Simulation summary

ordered Mg<sub>0.5</sub>Zn<sub>0.5</sub>O [P4/mmm]; r²SCAN; energy of mixing from MgO and ZnO in the Fm-3m structure -4.591 meV/atom